Calculations on the reaction MoO2Cl2 → MoOCl2* + O* on Cu(100)(c(2×2))-Cl with Cl at θ = 0.5 in hollow sites of fourfold coordination (1.01 nm² surface unit cell) with r2SCAN+rVV10 yield a Bader charge of the reacting Cu atom at the transition state of 0.34 e, a Bader charge of the reacting Cl atom at the transition state of -0.58 e, a Bader charge of the reacting Mo atom at the transition state of 2.17 e and a Bader charge of the reacting O atom at the transition state of -1.11 e.